Calculated properties

Compound; Symmetry; System; Theory; Remark; Result
ordered Cd0.5Zn0.5Se0.75Te0.25; C2, monoclinic; -; PET-OMAD-S (machine-learned potential); -; "shear modulus (Hill average) 19.69 GPa; Young's modulus (Hill average) 52.53 GPa; Poisson's ratio (Hill average) 0.334"
CaPtP; P2_13, cubic; -; PET-OMat-S (machine-learned potential); without LO-TO splitting; highest zone-center phonon frequency 379 cm⁻¹
Hf2Ti2BiSb; I4mm, tetragonal; -; HSE06; -; density of states within about 0.2 eV of the Fermi level 0.475 states/eV per atom
Pd2GeO6; C2/m, monoclinic; free-standing 2D crystal, 3L; HSEsol; -; "theoretical smallest direct gap 3.232 eV; hole mass (harmonic mean over directions) 2.202 m_e"
TiSn2S2Te2Se2; C2/m, monoclinic; -; PET-OMat-S (machine-learned potential); doubtful: it includes the strain energy of another functional's geometry; energy of mixing from TiSn2S2Se4 and TiSn2S2Te4 in the C2/m structure 1.684 meV/atom
AuHS; Aem2, orthorhombic; -; rVV10; -; formation energy -0.17 eV per atom
HfCu2In(110) slab; Fm-3m, cubic; slab thickness = 6.7 Å; HSE06; -; work function 4.57 eV
Ca4In2O(001) slab; I4_1/amd, tetragonal; slab thickness = 6.8 Å; PBEsol; doubtful; density of states within about 0.2 eV of the Fermi level 0.825 states/eV per atom
TaSn2S2Se4; P3m1; Cl substituting for S (next to 3 Ta), 1 in 8; mBEEF; doubtful: it includes the strain energy of another functional's geometry; substitution energy -1.16 eV
Sc4AsTe3; I4/mmm; (100) surface, 14.2 Å film; HSEsol; -; theoretical band gap 0.00 eV
Ca5Sb3; P6_3/mcm, hexagonal; In on the Sb site, 1 of 12 replaced; HSE06; -; density of states within about 0.4 eV of the Fermi level 0.203 states/eV per atom
Zr4Co7Ge6; Im-3m; Ca substituting for Zr, 1 in 8; vdW-DF2; doubtful: it includes the strain energy of another functional's geometry; substitution energy 0.50 eV